First-principles data

Ga5Cu3La2 in P4mm; r2SCAN meta-GGA; magnetic moment 0.0 μB per atom
MoTl3F6 in I4/m; r2SCAN meta-GGA (remark: the magnetic order is undecided); magnetic moment 0.3 μB per atom